DFT results

monoclinic PbLu2Te4 [C2/m, No. 12] was studied in HSE, where its calculated E_gap equals 1.98 eV. Within HSE, monoclinic K3As7 [P2_1/m, No. 11] is found to have a calculated E_gap of 1.75 eV.